Calculations on the (120) surface of CrOF3 (P41) with r2SCAN+U+rVV10 yield a surface energy per unit area of 0.35 J m⁻².